Simulation summary

Crystal & Case & Theory & Remark & Log10 of the uptake rate on Cl-covered Cu over that on SiO2 (150 °C) & Log10 of the uptake rate on Cl-covered Cu over that on SiO2 (250 °C) & Log10 of the uptake rate on Cl-covered Cu over that on SiO2 (350 °C) \\
\hline
Cu(100), with half a layer of Cl in fourfold hollows (c(2×2)) versus amorphous SiO2 with 4.1 OH per nm² & initial uptake of Mo(CO)6 with no inhibitor, precursor at 10 Pa & transition-state theory on rev-vdW-DF2//r2SCAN+rVV10 (no better than guessing on published processes) & this method missed its lab check on sticking probabilities; first steps on ideal surfaces, not a film's selectivity; one patch of a glass that a learned potential made; the slab has a lower form; this approach missed its lab check on selectivity; uptake on Cl-covered Cu may be too high & -6.3 & -4.9 & -3.9 \\